polar-face SiO2/4H-SiC structure with one Si atom near the interface replaced by Al, 0.6 Å into 4H-SiC from interface 1, the Si face (0001) against SiO2, site bonded to 3 C + 1 O / TASK (remark: one site in one model; the same calculation in HSE06 missed its lab check) / transition level above valence band of 4H-SiC (0/-1) 0.05 eV